{"formula": "Ni/Si-terminated NiSi(111) with one Ni atom 4.0 Å below the surface replaced by Pt", "case": "b < a < c setting", "xc": "rev-vdW-DF2", "remark": "this method missed its lab check on pure metals", "substitution energy (Pt taken from solid Pt, Ni returned to ferromagnetic solid Ni) [eV]": -0.16}
{"formula": "F in place of one Ru atom 4.2 Å below the Ru/Si-terminated CsCl-type RuSi(110) surface", "case": "F relaxes off the site", "xc": "RPBE on rescaled rev-vdW-DF2 geometries", "remark": "the same calculation in rev-vdW-DF2 missed its lab check on pure metals", "substitution energy (F taken from gaseous HF minus ½ H2, Ru returned to solid Ru) [eV]": 4.43}
{"formula": "single Zr-for-Co substitution 3.8 Å under the terminating Si plane of CoSi₂(111)", "case": "structural relaxation displaces zirconium from the site", "xc": "rev-vdW-DF2", "remark": "this method missed its lab check on pure metals; the thin clean slab is slightly more stable with its upper planes slid; a host atom moved far off its site", "substitution energy (Zr taken from solid Zr, Co returned to ferromagnetic solid Co) [eV]": 1.86}
{"formula": "single As-for-Nb substitution 4.1 Å under the terminating Si plane of NbSi₂(101̄2)", "xc": "RPBE on rescaled rev-vdW-DF2 geometries", "remark": "the same calculation in rev-vdW-DF2 missed its lab check on pure metals; metastable, as a structure with a displaced host atom lies lower", "substitution energy (As taken from gaseous AsH3 minus 3/2 H2, Nb returned to solid Nb) [eV]": 3.83}
{"formula": "Hf in place of one Ru atom 0.8 Å below the stepped Ru(10-15) surface", "xc": "r2SCAN+rVV10 on rescaled rev-vdW-DF2 geometries", "remark": "the same calculation in rev-vdW-DF2 missed its lab check on pure metals", "substitution energy (Hf taken from solid Hf, Ru returned to solid Ru) [eV]": -1.92, "segregation energy (from the like site 3.9 Å deep, negative if this site is favored) [eV]": -0.92}
{"formula": "Mg in place of one Al atom in the top plane of the Al/Ir-terminated IrAl(110) surface", "xc": "BEEF-vdW on rescaled rev-vdW-DF2 geometries", "remark": "the same calculation in rev-vdW-DF2 missed its lab check on pure metals", "substitution energy (Mg taken from solid Mg, Al returned to solid Al) [eV]": 0.54, "segregation energy (from the like site 4.4 Å deep, negative if this site is favored) [eV]": -0.22}
{"formula": "N_Si in TaSi₂(101̄2) (Si-terminated, top-plane site)", "case": "structural relaxation displaces nitrogen from the site", "xc": "BEEF-vdW on rescaled rev-vdW-DF2 geometries", "remark": "the same calculation in rev-vdW-DF2 missed its lab check on pure metals", "substitution energy (N taken from gaseous NH3 minus 3/2 H2, Si returned to solid Si) [eV]": 1.23, "segregation energy (from the like site 4.2 Å deep, negative if this site is favored) [eV]": -1.98}
{"formula": "Si in place of one Pd atom 2.3 Å below the Pd(111) surface", "xc": "RPBE on rescaled rev-vdW-DF2 geometries", "remark": "the same calculation in rev-vdW-DF2 missed its lab check on pure metals", "substitution energy (Si taken from solid Si, Pd returned to solid Pd) [eV]": -1.90, "segregation energy (from the like site 4.5 Å deep, negative if this site is favored) [eV]": -0.07}
{"formula": "Ni in place of one Mo atom 4.0 Å below the stepped Mo(321) surface", "xc": "BEEF-vdW on rescaled rev-vdW-DF2 geometries", "remark": "the same calculation in rev-vdW-DF2 missed its lab check on pure metals", "substitution energy (Ni taken from ferromagnetic solid Ni, Mo returned to solid Mo) [eV]": 0.82}
{"formula": "substitutional W at a top-layer Si site of the Si-terminated C54-TiSi₂(111) surface", "case": "indices refer to a cell with a < b < c", "xc": "rev-vdW-DF2", "remark": "this method missed its lab check on pure metals; the clean surface is partly reconstructed", "substitution energy (W taken from solid W, Si returned to solid Si) [eV]": 2.56, "segregation energy (from the like site 4.4 Å deep, negative if this site is favored) [eV]": 0.62}
{"formula": "substitutional Si at the Cu site 1.0 Å below the Al-terminated θ-CuAl₂(001) surface", "xc": "BEEF-vdW on rescaled rev-vdW-DF2 geometries", "remark": "the same calculation in rev-vdW-DF2 missed its lab check on pure metals", "substitution energy (Si taken from solid Si, Cu returned to solid Cu) [eV]": 0.69}
{"formula": "Pt in place of one Al atom in the top plane of the Al/Rh-terminated RhAl(110) surface", "xc": "r2SCAN+rVV10 on rescaled rev-vdW-DF2 geometries", "remark": "the same calculation in rev-vdW-DF2 missed its lab check on pure metals", "substitution energy (Pt taken from solid Pt, Al returned to solid Al) [eV]": 2.08, "segregation energy (from the like site 4.3 Å deep, negative if this site is favored) [eV]": -0.94}